First-principles data

crystal	space group	system	functional	remark	surface energy [J/m²]
tetragonal CrNi4 (110) surface	No. 87	11.7-Å-thick slab	MACE-MPA-0 (machine-learned potential)	-	2.93
orthorhombic Ag2AsSe3 (010) surface	No. 44	12.0-Å-thick slab	r²SCAN+SOC	doubtful: it includes the strain energy of another functional's geometry	0.23
orthorhombic NaOsO3 (100) surface	No. 62	10.7-Å-thick slab	DFT-PBEsol	-	1.18
tetragonal HfTa2Ge2 (100) surface	No. 127	6.9-Å-thick slab	DFT-r2SCAN	-	2.38
monoclinic Sc3Hf2N4 (001) surface	No. 12	6.7-Å-thick slab	PET-OMAD-S (machine-learned potential)	-	1.85
monoclinic In4Bi (001) surface	No. 12	11.0-Å-thick slab	DFT-HSE06	doubtful: it includes the strain energy of another functional's geometry	0.38
monoclinic FrCuAs (010) surface	No. 12	8.3-Å-thick slab	PET-MAD-S 1.6 (machine-learned potential)	-	0.69
tetragonal YScCu (110) surface	No. 107	7.0-Å-thick slab	PET-OMat-S (machine-learned potential)	-	0.88
tetragonal La3CoBi (100) surface	No. 140	11.2-Å-thick slab	DFT-r2SCAN	-	0.81
monoclinic Au5Zn2 (001) surface	No. 15	3.7-Å-thick slab	DFT-PBEsol	-	1.10
hexagonal CaBi (10-10) surface	No. 194	8.4-Å-thick slab	r²SCAN+SOC	doubtful: it includes the strain energy of another functional's geometry	0.54
orthorhombic ordered Mg0.5Zn0.5O (100) surface	No. 33	5.7-Å-thick slab	BEEF-vdW	doubtful: it includes the strain energy of another functional's geometry	1.17